DFT results

We ran PBEsol on perovskite KTaO3 with 1 Nb for Ta in 8 formula units (stress-free, space group R3m, pseudocubic axes a ≤ b ≤ c) (remark: not checked against measurements; functionals disagree on whether it's polar; includes local shifts around the defects) and found that its mean polar displacement of Ta along a is 0.017 Å, its mean polar displacement of Ta along b is 0.017 Å and its mean polar displacement of Ta along c is 0.017 Å.